{"formula": "bare Cu(111)", "case": "C atom (in C3H7Cl2Si; bonded to 3 H and C) of reacted Si(nPr)Cl3 (split into C3H7Cl2Si (on Cu) and Cl (on Cu)), coverage 1.14 per nm²", "xc": "r2SCAN on r2SCAN+rVV10 geometries", "remark": "other products may be lower; the hole is probably overscreened in this small cell; a charge-transfer final state, so the main line may lie higher", "net Bader charge of the core-ionized carbon atom, core-hole charge included [e]": -1.12, "Bader electron gain ΔN of the adsorbate in response to core ionization (overestimates the transferred charge)": 0.52}